Computed values

compound, case, theory, remark, result
a free-standing (111) film of 5 cation layers cut from monoclinic (P21/c) HfO2, with 5 H2O taken up on each face per 49 Å² cell, LDA on r2SCAN+rVV10 geometries, not checked against measurements, energy relative to the bulk monoclinic (P21/c) phase and free H2O at 0 K -293.2 meV per cation
gas-phase NSi₂H₆ fragmenting into SiH₃NSiH₂ and atomic hydrogen, parent molecule: disilylaminyl radical, PBE0-D3(BJ)//ωB97X-D3(BJ), not checked against measurements, bond dissociation energy at 0 K 1.78 eV
gas-phase reaction BH2(SMe) → BH + MeSH, -, PBE0-D3(BJ), not checked against measurements, reaction enthalpy at 298 K 477.2 kJ/mol; reaction entropy at 298 K and 1 bar 140 J/(mol K)
electron-induced heterolytic cleavage Re(O)H → ReO⁺ + H⁻ in the gas phase, -, PBE0-D3(BJ)//ωB97X-D3(BJ), not checked against measurements; a ground state's spin is unsure, thermochemical threshold energy at 0 K 11.00 eV